DFT results

TASK on r2SCAN geometries predicts that c-Ge (Fd-3m) at a substitutional Be doping level of 3.4×10²⁰ cm⁻³ (atomic fraction 0.781%) (periodic array of neutral dopants, at the undoped r2SCAN lattice, no spin-orbit coupling, conduction band edge taken at L) (remark: not checked against measurements) has a hole–dopant coupling strength (RMS matrix element × cell volume, Δk = 0.48 Å⁻¹, 0.28 eV from the VBM) of 73 eV Å³.

HSE06 on r2SCAN geometries gives AlP (F-43m) with C on 3.12% of the P sites (7.6×10²⁰ cm⁻³) (periodic array of neutral dopants, at the undoped r2SCAN lattice, no spin-orbit coupling) (remark: not checked against measurements) a hole–dopant coupling strength (RMS matrix element × cell volume, Δk = 0.57 Å⁻¹, 0.15 eV from the VBM) of 36 eV Å³.

LAK on r2SCAN+rVV10 geometries gives P3̅m1 HfS₂ with N at 1.7×10²¹ cm⁻³ on 5.56% of S sites (bulk layered crystal, periodic array of neutral dopants, at the undoped r2SCAN+rVV10 lattice, no spin-orbit coupling) (remark: not checked against measurements) a hole–dopant coupling strength (RMS matrix element × cell volume, Δk = 0.76 Å⁻¹, 0.24 eV from the VBM) of 25 eV Å³.

LAK on r2SCAN geometries predicts that GaP (F-43m) with Ge on 3.12% of the P sites (7.7×10²⁰ cm⁻³) (periodic array of neutral dopants, at the undoped r2SCAN lattice, no spin-orbit coupling) (remark: not checked against measurements) has a hole–dopant coupling strength (RMS matrix element × cell volume, Δk = 0.58 Å⁻¹, 0.27 eV from the VBM) of 130 eV Å³.

LAK on r2SCAN geometries predicts that InAlP₂:Be (P-4m2, [Be] = 6.8×10²⁰ cm⁻³, 6.25% of In sites) (ordered alloy, periodic array of neutral dopants, at the undoped r2SCAN lattice, no spin-orbit coupling) (remark: not checked against measurements) has a hole–dopant coupling strength (RMS matrix element × cell volume, Δk = 0.55 Å⁻¹, 0.19 eV from the VBM) of 22 eV Å³.

HSE06 on r2SCAN geometries predicts that heavily magnesium-doped 3C-SiC (F-43m) with 1.56% carbon-site substitution (7.6×10²⁰ cm⁻³) (periodic array of neutral dopants, at the undoped r2SCAN lattice, site symmetry 3m, no spin-orbit coupling) (remark: not checked against measurements; another form is close in energy, and other methods may prefer it) has a hole–dopant coupling strength (RMS matrix element × cell volume, Δk = 0.62 Å⁻¹, 0.14 eV from the VBM) of 16 eV Å³.

r²SCAN gives GaAlAs₂:Zn (P-4m2, [Zn] = 3.4×10²⁰ cm⁻³, 3.12% of Al sites) (ordered alloy, periodic array of neutral dopants, at the undoped r2SCAN lattice, no spin-orbit coupling) (remark: not checked against measurements) a hole–dopant coupling strength (RMS matrix element × cell volume, Δk = 0.48 Å⁻¹, 0.17 eV from the VBM) of 52 eV Å³.

r²SCAN gives InAlP₂ (P-4m2) with 3.12% of the P sites occupied by C (6.8×10²⁰ cm⁻³) (ordered alloy, periodic array of neutral dopants, at the undoped r2SCAN lattice, no spin-orbit coupling) (remark: not checked against measurements) a hole–dopant coupling strength (RMS matrix element × cell volume, Δk = 0.55 Å⁻¹, 0.19 eV from the VBM) of 29 eV Å³.

r²SCAN gives GaAlAs₂:Be (P-4m2, [Be] = 3.4×10²⁰ cm⁻³, 3.12% of Al sites) (ordered alloy, periodic array of neutral dopants, at the undoped r2SCAN lattice, no spin-orbit coupling) (remark: not checked against measurements) a hole–dopant coupling strength (RMS matrix element × cell volume, Δk = 0.48 Å⁻¹, 0.17 eV from the VBM) of 35 eV Å³.

LAK on r2SCAN geometries gives heavily zinc-doped SiGe (F-43m, 1.5×10²¹ dopant atoms/cm³ on 6.25% of the silicon sites) (ordered alloy, periodic array of neutral dopants, at the undoped r2SCAN lattice, no spin-orbit coupling) (remark: not checked against measurements) a hole–dopant coupling strength (RMS matrix element × cell volume, Δk = 0.80 Å⁻¹, 0.36 eV from the VBM) of 190 eV Å³.

LAK on r2SCAN geometries predicts that GaAlAs₂:Zn (P-4m2, [Zn] = 3.4×10²⁰ cm⁻³, 3.12% of Ga sites) (ordered alloy, periodic array of neutral dopants, at the undoped r2SCAN lattice, no spin-orbit coupling) (remark: not checked against measurements) has a hole–dopant coupling strength (RMS matrix element × cell volume, Δk = 0.48 Å⁻¹, 0.17 eV from the VBM) of 49 eV Å³.

HSE06 on r2SCAN geometries predicts that GaAs (F-43m) at a substitutional Sn doping level of 6.9×10²⁰ cm⁻³ (As-site dopant fraction x = 3.12%) (periodic array of neutral dopants, at the undoped r2SCAN lattice, no spin-orbit coupling) (remark: not checked against measurements) has a hole–dopant coupling strength (RMS matrix element × cell volume, Δk = 0.55 Å⁻¹, 0.27 eV from the VBM) of 160 eV Å³.